| formula | space group | functional | result |
|---|---|---|---|
| monoclinic Cs<sub>2</sub>AgPuBr<sub>6</sub> | #12 | r²SCAN+U | m(Pu) 4.80 μ_B |
| orthorhombic ScCoIr | #74 | r2SCAN | m(Sc) -0.15 μ_B; m(Co) 1.81 μ_B; m(Ir) 0.29 μ_B |
| Co5Pd | C2/m | r2SCAN | m(Pd) 0.28 μ_B |
| trigonal CeVSbO<sub>6</sub> | #163 | r²SCAN+U | m(Ce) 0.28 μ_B; m(V) 1.39 μ_B |
| rhombohedral Y<sub>2</sub>Ni<sub>17</sub> | #166 | r2SCAN | m(Y) -0.09 μ_B |
| tetragonal ZrTiPdIn | #99 | r2SCAN | m(Zr) -0.08 μ_B; m(Ti) 0.68 μ_B |
| monoclinic CsCdMnCl<sub>6</sub> | #5 | r²SCAN+U+rVV10 | m(Mn) 3.78 μ_B |
| tetragonal Y<sub>2</sub>Sc<sub>4</sub>Ge<sub>3</sub>O<sub>2</sub> | #139 | r2SCAN | m(Y) 0.06 μ_B; m(Sc) 0.05 μ_B |
| Mn2RuSn | I-4m2 | r2SCAN | m(Ru) 0.04 μ_B |
| Y5Sc2 | C2/c | r2SCAN | m(Sc) 0.52 μ_B |
| monoclinic Li<sub>4</sub>IrTcO<sub>6</sub> | #5 | r2SCAN | m(Ir) -0.04 μ_B; m(Tc) 1.21 μ_B |
| monoclinic YFe<sub>3</sub>Ge<sub>2</sub> | #12 | r2SCAN | m(Y) -0.07 μ_B |